DFT results

With r²SCAN+rVV10, we obtain for C7H4CuN4O3 in P-1 a m_h* (7° from c) of 2.9 m₀, a hole eff. mass (9° from a) of 4.7 m₀ and an effective hole mass at 9 degrees from the direction perpendicular to the a–c plane of 14 m₀.

With r2SCAN, we obtain for ErBi₂O₄I in P4/mmm a hole eff. mass (ab plane) of 0.49 m₀.

With r²SCAN+rVV10, we obtain for MgAs₂S₄ in C2/m a m_h* (21° from c) of 0.42 m₀, an effective mass of holes in the b direction of 0.75 m₀ and a hole effective mass along a direction 14° from [101] of 2.5 m₀.

With r2SCAN, we obtain for RbVO₂(IO₃)₂ in P1̄ a hole effective mass along a direction 8° from [11̄0] of 7.4 m₀ and a hole effective mass along a direction 17° from [110] of 20 m₀.